First-principles data

Calculations on Cl at the (11-24)[1-100] symmetric tilt grain boundary of hcp Ru (solute on the Ru site 1.2 Å away from the interface plane, boundary area of 0.65 nm² per solute atom) with r2SCAN meta-GGA (remark: this method missed its lab check) yield a segregation energy relative to a substitutional site in bulk Ru (negative = favorable segregation) of -1.89 eV.